Computed values

## V_As near the Al2O3/In0.5Ga0.5As(110) interface, IF 1, upper (110) In0.5Ga0.5As face against Al2O3, depth 5.0 Å in In0.5Ga0.5As, NN: 2 Ga, 2 In
HISS results
remark: one site in one model; one charge is only metastable; includes a wider rearrangement of the stack; not converged with the cell's size; the same calculation in HSE06 missed its lab check
Fermi level position above the In0.5Ga0.5As VBM where the stable charge state changes between -1 and -2: 1.21 eV
Fermi level position above the In0.5Ga0.5As VBM where the stable charge state changes between -1 and -3: 1.10 eV
Fermi level position above the In0.5Ga0.5As VBM where the stable charge state changes between -2 and -3: 0.99 eV